* Li₅NCl₂ (No. 71): DFT-HSE06 calculated E_g (direct) 3.731 eV, hole effective mass (harmonic mean over directions) 3.312 m_0